First-principles data

We ran r²SCAN+rVV10 on Tl2SbCl5 [C2] and found that its electron density of states mass is 3.8 m_e, its effective density of conduction states at 300 K is 1.9e+20 per cm³, its distance to the next conduction band is 1.06 eV, its hole mass is 1.4 m_e, its hole density of states mass is 3.3 m_e and its effective density of valence states at 300 K is 1.5e+20 per cm³. We ran r²SCAN on NASICON-type NaSn2(PO4)3 [R-3c] and found that its electron density of states mass is 0.47 m_e, its effective density of conduction states at 300 K is 8.2e+18 per cm³, its distance to the next conduction band is 0.62 eV, its hole mass is 2.0 m_e, its hole density of states mass is 2.3 m_e and its effective density of valence states at 300 K is 8.7e+19 per cm³. We ran r²SCAN on triclinic Sb2O(SO4)(TeO3) [P-1] and found that its electron density of states mass is 3.4 m_e, its effective density of conduction states at 300 K is 1.5e+20 per cm³, its distance to the next conduction band is 0.09 eV, its hole mass is 2.1 m_e, its hole density of states mass is 2.0 m_e and its effective density of valence states at 300 K is 7e+19 per cm³. We ran r²SCAN on tetragonal LaCuTa2O7Br [P4/mmm] and found that its electron density of states mass is 2.4 m_e, its effective density of conduction states at 300 K is 9.1e+19 per cm³, its distance to the next conduction band of its spin is 2.62 eV, its hole mass is 0.81 m_e, its hole density of states mass is 2.4 m_e and its effective density of valence states at 300 K is 9.5e+19 per cm³. We ran r²SCAN+rVV10 on trigonal RbAgPbCl6 [P312] and found that its electron density of states mass is 1.6 m_e, its effective density of conduction states at 300 K is 4.9e+19 per cm³, its distance to the next conduction band is 4.01 eV, its hole mass is 16 m_e, its hole density of states mass is 17 m_e and its effective density of valence states at 300 K is 1.8e+21 per cm³. When cubic perovskite potassium magnesium fluoride is calculated with r²SCAN, the electron density of states mass is 0.52 m_e, the effective density of conduction states at 300 K is 9.4e+18 per cm³, the distance to the next conduction band is 2.52 eV, the hole mass is 3.8 m_e, the hole density of states mass is 13 m_e and the effective density of valence states at 300 K is 1.2e+21 per cm³. We ran r²SCAN on trigonal NaBaIrF6 [P312] and found that its electron density of states mass is 12 m_e, its effective density of conduction states at 300 K is 1e+21 per cm³, its distance to the next conduction band is 0.07 eV, its hole density of states mass is 45 m_e, its effective density of valence states at 300 K is 7.6e+21 per cm³ and its distance to the next valence band is 0.00 eV. We ran r²SCAN on triclinic NaPuSiS4 [P-1] and found that its electron density of states mass is 10 m_e, its effective density of conduction states at 300 K is 8.2e+20 per cm³, its distance to the next conduction band of its spin is 0.03 eV, its distance to the conduction bottom of the other spin is 1.59 eV, its hole mass is 28 m_e and its hole density of states mass is 10 m_e. When rhombohedral Na6CuF12 [R-3] is calculated with r²SCAN, the electron density of states mass is 2.1 m_e, the effective density of conduction states at 300 K is 7.9e+19 per cm³, the distance to the next conduction band of its spin is 0.35 eV, the hole mass is 6.6 m_e, the hole density of states mass is 9.6 m_e and the effective density of valence states at 300 K is 7.5e+20 per cm³. When monoclinic RbTl2In3Br6 [C2/m] is calculated with r²SCAN+rVV10, the electron density of states mass is 0.78 m_e, the effective density of conduction states at 300 K is 1.7e+19 per cm³, the distance to the next conduction band is 0.19 eV, the hole mass is 0.60 m_e, the hole density of states mass is 1.4 m_e and the effective density of valence states at 300 K is 4.3e+19 per cm³. When hexagonal Li2Ba2SbAs [P-6m2] is calculated with r²SCAN+rVV10, the electron density of states mass is 1.2 m_e, the effective density of conduction states at 300 K is 3.2e+19 per cm³, the distance to the next conduction band is 0.33 eV, the hole mass is 0.46 m_e, the hole density of states mass is 0.72 m_e and the effective density of valence states at 300 K is 1.5e+19 per cm³. We ran r²SCAN+rVV10 on triclinic C18H28F6O6Zn [P-1] and found that its electron density of states mass is 11 m_e, its effective density of conduction states at 300 K is 9.7e+20 per cm³, its distance to the next conduction band is 0.00 eV, its hole mass is 20 m_e, its hole density of states mass is 14 m_e and its effective density of valence states at 300 K is 1.2e+21 per cm³. We ran r²SCAN+rVV10 on monoclinic C13H9ClFNO [Cc] and found that its electron density of states mass is 5.0 m_e, its effective density of conduction states at 300 K is 2.8e+20 per cm³, its distance to the next conduction band is 0.00 eV, its hole mass is 13 m_e, its hole density of states mass is 13 m_e and its effective density of valence states at 300 K is 1.1e+21 per cm³. We ran r²SCAN on monoclinic TlIn5S8 [Cm] and found that its electron density of states mass is 0.84 m_e, its effective density of conduction states at 300 K is 1.9e+19 per cm³, its distance to the next conduction band is 0.54 eV, its hole mass is 1.7 m_e, its hole density of states mass is 3.9 m_e and its effective density of valence states at 300 K is 1.9e+20 per cm³. When Tl2HgNp3O12 [C2/m] is calculated with r²SCAN, the electron density of states mass is 19 m_e, the effective density of conduction states at 300 K is 2e+21 per cm³, the distance to the next conduction band of its spin is 0.01 eV, the distance to the conduction bottom of the other spin is 0.01 eV, the hole density of states mass is 19 m_e and the effective density of valence states at 300 K is 2.1e+21 per cm³. We ran r²SCAN+rVV10 on Mg3MnSe4 [P-43m] and found that its electron density of states mass is 0.41 m_e, its effective density of conduction states at 300 K is 6.6e+18 per cm³, its distance to the next conduction band of its spin is 0.05 eV, its hole mass is 1.1 m_e, its hole density of states mass is 3.2 m_e and its effective density of valence states at 300 K is 1.4e+20 per cm³.